DFT results

Formula & Space group & Case & Functional & Remark & Result \\
\hline
TS1 (SiF3-OSiH3 + H3PO4, Si–O cleavage, SiO2 cluster model, aq.) & - & 1 further explicit water, etchant at 1 mol/L, associative path; at this point: Si-O forms & B3LYP-D4/C-PCM & - & Si-O distance (bond to the leaving group) 1.600 Å; magnitude of the imaginary frequency 142 cm-1; Si-O distance (forming bond) 2.270 Å; angle between the forming bond and the bond to the leaving group 82 degrees \\
AlRu & Pm-3m & I at a vacancy trap on the Al sublattice, I coordination: 8 Ru + 6 Al, incl. E_f of the Al vacancy, μ_I from I2(g), μ_Al from elemental Al & r2SCAN+rVV10 on rescaled r2SCAN geometries & not checked against measurements & solution energy (without zero-point energy) 3.17 eV; solution energy (with zero-point energy from r2SCAN) 3.20 eV \\